Simulation summary

A C atom (bonded to 3 H and O; C-O 1.48 Å) of intact adsorbed SiPh(OMe)3 on dried non-crystalline SiO<sub>2</sub> with strained, surface-exposed Si and free OH at an areal density of 1.4 nm⁻² (at a coverage of 0.69/nm²) was studied in HSE06 ΔSCF on r2SCAN+rVV10 geometries (remark: its lab check passed, but had no case like this; one small patch, and a learned potential made the glass; the surface is metastable, as it has a lower form; at best metastable, as a reacted form is lower), where its C 1s binding energy (referenced to the vacuum level of the adsorbate-free surface, calibrated to one measured line) equals 293.06 eV.
Within HSE06 ΔSCF on r2SCAN+rVV10 geometries, a C atom (bonded to 4 C) of intact adsorbed dicobalt hexacarbonyl tert-butylacetylene on hydroxylated monoclinic HfO<sub>2</sub> (-111) facet with 2.3 terminal OH and 2.3 μ-OH groups per nm² (at a coverage of 0.76/nm²) (remark: its lab check passed, but had no case like this; less sure, as electrons probably drifted into a level that the hole pulls down) is found to have a C 1s binding energy (referenced to the vacuum level of the adsorbate-free surface, calibrated to one measured line) of 291.11 eV.